crystal & space group & system & expt. & method & result \\
\hline
Rh2O3(II)-type Fe$_2$O$_3$ & - & - & Fe2O3 (R-3c): density 5.25 g/cm³ (288 to 293 K) & r2SCAN meta-GGA & lattice constant a 7.460 Å; lattice constant b 5.101 Å; lattice constant c 5.254 Å; density 5.304 g/cm³; mean distance to the nearest neighbour 1.978 Å; shortest distance from Fe to its first shell of neighbours 1.977 Å \\
CaLaPt$_2$Ni$_6$B$_2$ & P6/mmm, #191 & +1% (0001) biaxial strain & - & r2SCAN meta-GGA & reflectance at 589 nm 54.42 %; refractive index at 589 nm 3.418; extinction coefficient at 589 nm 3.237; refractive index at 193 nm 1.388; extinction coefficient at 193 nm 1.790 \\
NbWZr$_2$S$_8$ & P3m1, #156 & at 0.5 GPa & - & rVV10 & density of states within about 0.4 eV of the Fermi level 0.362 states/eV per atom \\
L12 TiPd$_3$ & - & - & - & DFT (PBEsol) & elastic constant C44 127.1 GPa; Poisson's ratio (Hill average) 0.289; longitudinal speed of sound in a polycrystal 5.721 km/s; transverse speed of sound in a polycrystal 3.117 km/s; elastic Debye temperature 424.9 K \\
V$_2$CoAl & Immm, #71 & - & - & WC & density of states within about 0.2 eV of the Fermi level 0.630 states/eV per atom; mean Fermi velocity 2.887 10⁵ m/s \\
Pb2MnO3 & P-3m1 & - & - & rMS-RPBEl & largest spin moment on one atom 3.837 μB \\
PbCO3 & R32 & - & PbCO3 (Pnma): band gap 4.4 eV & r2SCAN meta-GGA & computed band gap 3.60 eV \\
InAlTe$_2$ & Cm, #8 & - & - & DFT-LDA & computed smallest direct gap 0.533 eV \\
RhNi$_6$Ag & P4/mmm, #123 & same cell size and shape as RhNi$_6$Cu & - & DFT (PBEsol) & mean distance to the nearest neighbour 2.469 Å; mean distance from the Ag site to its 12 nearest neighbours 2.513 Å \\
AlBiO$_3$ & C2/m, #12 & same cell size and shape as ScBiO$_3$ & - & DD-RSH-CAM & computed band gap 4.92 eV \\
Ag$_5$PO$_4$F$_2$ & Amm2, #38 & uniaxially strained by +3% along [100], zero transverse strain & - & DFT (PBEsol) & energy relative to the unstrained cell 4.678 meV/atom; uniaxial stress, positive in tension 3.767 GPa \\
CaMg5Se6 & C2/m & - & - & r2SCAN meta-GGA & computed smallest direct gap 3.204 eV \\